Computed values

crystal & system & method & electronic density of states near the Fermi level (within about 0.2 eV) [states/eV per atom] & E(ε) − E(0) [meV atom⁻¹] & applied uniaxial stress (σ > 0 for tension) [GPa] \\
\hline
permingeatite (Cu$_3$SbSe$_4$) & ε_[001] = +1%, uniaxial & OFR2 & 0.325 & 0.038 & 0.396 \\